Computed values

tetragonal SrRhAl6 (No. 123)
functional: DFT-PBEsol
ρ(300 K): 13 micro-ohm cm

monoclinic Cu2VTeS3 (No. 8)
functional: r²SCAN+D3(BJ)
lowest zone-centre optic mode frequency (negative when imaginary): 77.49 cm^-1

monoclinic Tl2PbBr2I2 (No. 12)
functional: PET-MAD-S 1.6 (machine-learned potential)
Debye temperature ΘD from the average sound velocity: 90.54 K

tetragonal BeCdSe2 (No. 115)
functional: r²SCANh
theoretical bandgap energy: 2.6 eV

Ga (Cmcm), at 6 GPa
functional: DFT-PBEsol
DOS within ~0.2 eV of EF: 0.328 states/eV per atom
mean Fermi speed: 14.38 10⁵ m/s

rhombohedral Al7As2Sb5 (No. 160), +1% uniaxial strain along [11-20]
functional: PET-OMAD-S (machine-learned potential)
lowest zone-centre optic mode frequency (negative when imaginary): 31.08 cm^-1

tetragonal MgTl2SiTe4 (No. 121)
functional: DFT (LDA)
theoretical bandgap energy: 0.3 eV

monoclinic Cs2Ac2SeS3 (No. 6), +1.6% uniaxial strain along [100], other dimensions held
functional: DFT-r2SCAN
ΔE vs. the undeformed cell: 1.889 meV atom⁻¹
longitudinal stress in uniaxial tension (+) or compression (−): 1.035 GPa

triclinic Ba4Bi3SbO10 (No. 1)
functional: DFT-PBEsol
static dielectric constant: 30

monoclinic SnWMoS6 (No. 8), +2% uniaxial strain along [010]
functional: r²SCAN+D3(BJ)
lowest zone-centre optic mode frequency (negative when imaginary): 44.75 cm^-1

tetragonal FeIr2Mg3 (No. 123)
functional: MACE-MPA-0 (machine-learned potential)
remark: not the ground state
bulk elastic modulus: 113 GPa

triclinic Sn3Pb5O12 (No. 1)
functional: DFT-r2SCAN
lowest zone-centre optic mode frequency (negative when imaginary): 44.63 cm^-1